Simulation summary

formula & space group & system & theory & result \\
\hline
CaPdGa$_{2}$Pb & No. 107 & - & DFT (LDA) & DOS near E$_{F}$ (about ±0.2 eV) 0.343 states/eV per atom \\
PdAu & No. 166 & - & DFT-HSE06 & DOS near E$_{F}$ (about ±0.2 eV) 0.408 states/eV per atom; average electron speed at the Fermi level 7.056 10⁵ m/s \\
YCoAl2 & Cmcm & - & DFT-HSE06 & DOS near E$_{F}$ (about ±0.2 eV) 0.545 states/eV per atom \\
VWCN & Amm2 & - & r²SCAN+SOC & DOS near E$_{F}$ (about ±0.2 eV) 0.128 states/eV per atom \\
PtAl4 & I4/mmm & on the lattice of CoAl4 & MS1 & DOS near E$_{F}$ (about ±0.2 eV) 0.309 states/eV per atom \\
NbNiPd & No. 107 & - & DFT-HSE06 & DOS near E$_{F}$ (about ±0.2 eV) 0.380 states/eV per atom; average electron speed at the Fermi level 5.179 10⁵ m/s; polycrystalline shear modulus in the Voigt-Reuss-Hill approximation 65.26 GPa; aggregate Young's modulus Y (VRH) 177.7 GPa; polycrystalline Poisson's ratio ν (Hill average) 0.361 \\
MoRuP & No. 189 & on the lattice of ZrRuP & DFT-r2SCAN & DOS near E$_{F}$ (about ±0.2 eV) 0.941 states/eV per atom \\
MgHfIrZn & No. 216 & - & MS2 & DOS near E$_{F}$ (about ±0.2 eV) 0.541 states/eV per atom; average electron speed at the Fermi level 4.925 10⁵ m/s \\
CaNiMnGe$_{2}$ & No. 119 & - & DFT (LDA) & DOS near E$_{F}$ (about ±0.2 eV) 0.645 states/eV per atom; spin polarization near the Fermi level -29.39 % \\
HfPdGa$_{2}$ & No. 123 & - & DFT-r2SCAN & DOS near E$_{F}$ (about ±0.2 eV) 0.395 states/eV per atom; average electron speed at the Fermi level 7.061 10⁵ m/s; polarization-averaged intraband plasma energy 5.824 eV; unscreened plasma energy in the basal plane 6.072 eV; Drude ħω_p (c-axis component) 5.292 eV; ⟨ρλ⟩ (orientational average) 10.78 10⁻¹⁶ Ω m² \\
Ti2Au3 & C2/m & - & DFT (LDA) & DOS near E$_{F}$ (about ±0.2 eV) 1.275 states/eV per atom; spin polarization near the Fermi level 19.87 %; highest spin moment of any atom 0.291 μ_B \\
Nb$_{2}$V$_{3}$Fe & No. 166 & +3% biaxial strain in the (0001) plane, other dimensions held & DFT-PBEsol & DOS near E$_{F}$ (about ±0.2 eV) 0.969 states/eV per atom; energy difference ΔE with respect to the unstrained lattice 34.18 meV/atom; average of the two in-plane principal stresses (tension taken as positive) 12.09 GPa \\